First-principles data

DFT (LDA) gives NiGe2P3 (space group Cm) (on the lattice of NiSi2P3) a density of states within about 0.4 eV of the Fermi level of 0.248 states/eV per atom.

WC predicts that Ru₂NiCuAl₂ (space group P4mm, No. 99) (under 10 GPa pressure) has a density of states within about 0.4 eV of the Fermi level of 0.823 states/eV per atom.